DFT results

Ta3MoSi2 (Fmm2), neutral Si-on-Mo antisite, 36-atom cell by GGA-PBEsol => average DOS within approximately ±0.4 eV of the Fermi level 0.657 states/eV per atom